Calculated properties

formula, symmetry, system, functional, "spread in axial thermal expansivity (largest minus smallest) from 300 to 1000 K, by molecular dynamics with an interatomic potential corrected by density functional theory [ppm/°C]"
lithium phosphide Li3P, #225, temperature: 1000, PET-MAD corrected by r2SCAN+rVV10, 0.0